Simulation summary

PBEsol run on TaNbCN (space group R-3m), +2.4% uniaxial strain along [0001] finished: density of states within about 0.2 eV of the Fermi energy = 0.300 states/eV per atom, energy relative to the unstrained structure = 7.387 meV/atom, σ_uniaxial (tensile > 0) = 9.330 GPa
optPBE-vdW run on Cr (space group Im-3m) finished: density of states within about 0.2 eV of the Fermi energy = 0.732 states/eV per atom, average electron speed at the Fermi level = 5.153 10⁵ m/s
HSE06 run on WCoNi2 (space group I4/mmm) (remark: doubtful: the average over energy may be far from the value at the Fermi level itself, and can even change the other way) finished: density of states within about 0.2 eV of the Fermi energy = 0.453 states/eV per atom
r²SCAN run on TiMnPd6 (space group P4/mmm, tetragonal) finished: density of states within about 0.2 eV of the Fermi energy = 0.713 states/eV per atom, spin polarization near the Fermi level = -3.26 %, largest on-site spin moment = 4.300 μB, orbital contribution to the magnetic moment of the most magnetic element = 0.005 μB
MS0 run on W3Pt (space group Pm-3n, cubic) finished: density of states within about 0.2 eV of the Fermi energy = 0.851 states/eV per atom
HSE12 run on IrCo5Al2 (space group Amm2, orthorhombic) finished: density of states within about 0.2 eV of the Fermi energy = 0.149 states/eV per atom, spin polarization near the Fermi level = 26.83 %, largest on-site spin moment = 2.209 μB
r²SCAN run on MoNi7 (space group P-6m2, hexagonal), (0001)-plane biaxial strain: +0.5% finished: density of states within about 0.2 eV of the Fermi energy = 1.099 states/eV per atom, energy relative to the unstrained structure = 0.778 meV/atom, average in-plane stress (tensile positive) = 2.201 GPa
HSE06 run on TaNb3C2N2 (space group P3m1, trigonal) finished: density of states within about 0.2 eV of the Fermi energy = 0.391 states/eV per atom